DFT results

HfRh2Al5 (I4/mmm, No. 139) / r²SCAN / permittivity at 633 nm (ε1) 4.8 / permittivity at 633 nm (ε2) 22
MnAlSi (I4mm) / r²SCAN / hole mass (in the ab plane) 0.87 m_e
C22H14 (P2_1, No. 4) / r2SCAN+rVV10 / formation energy 0.01 eV per atom
Cr4SnGeC2 (P-6m2, No. 187) / r²SCAN / mean Bader charge (Cr) 1.09 e / mean Bader charge (Sn) -0.49 e / mean Bader charge (Ge) -0.64 e / mean Bader charge (C) -1.61 e
ludlamite Fe3(PO4)2·4H2O / r2SCAN+U / bulk over shear modulus 2.17 / longitudinal sound speed 6.03 km/s / transverse sound speed 3.22 km/s / mean sound speed 3.60 km/s / Debye temperature 515 K / minimum lattice thermal conductivity 1.6 W/(m K)
Sc4Pt3 (R-3, No. 148) / r²SCAN / volume 18.8 Å³ per atom
Rh4Sb3As (Pm, No. 6) / r²SCAN / formation energy -0.50 eV per atom
Cs4TlCa3F12 (Im-3m, No. 229) / r²SCAN / field gradient Vzz (Ca) -1.06 ×10²¹ V/m² / field gradient's asymmetry (Ca) 0.00 / quadrupole coupling size (Ca) 1.04 MHz / highest NQR line (Ca) 0.223 MHz
LiBaGdO3 (Cmcm, No. 63) / r²SCAN / electron effective mass 0.61 electron masses
Sr3Mg4In4 (Immm) / r²SCAN / volume 29.3 Å³ per atom
Ti5Rh4Zn (P4/mmm, No. 123) / r²SCAN / field gradient Vzz (Zn) 1.19 ×10²¹ V/m² / field gradient's asymmetry (Zn) 0.00 / quadrupole coupling size (Zn) 3.51 MHz / highest NQR line (Zn) 1.05 MHz
BiSbBr6 (C2, No. 5) / r2SCAN+rVV10 / electron mass (along b) 0.50 m_e / electron mass (at 7° from a) 0.53 m_e / electron mass (at 7° from the normal to the ab plane) 3.1 m_e
K2Ta4O11 (R-3c, No. 167) / r²SCAN / elastic constant (C11) 244 GPa / elastic constant (C12) 218 GPa / elastic constant (C13) 102 GPa / elastic constant (C33) 367 GPa / elastic constant (C44) 111 GPa / elastic constant (C14) -5.0 GPa
Rb3TlNp3S8 (R-3m, No. 166) / HSE06 / calculated least direct gap 0.88 eV
TaV3Mo8 (Cmmm) / r²SCAN / plasma frequency 6.22 eV / rms Fermi velocity 6.35 ×10⁵ m/s / resistivity times mean free path 9.06 ×10⁻¹⁶ Ω m² / lowest plasma frequency 5.10 eV / highest plasma frequency 6.93 eV / resistivity times mean free path along best axis 7.61 ×10⁻¹⁶ Ω m²
Sc11Ag4Al9 (Cmmm, No. 65) / r²SCAN / formation energy -0.40 eV per atom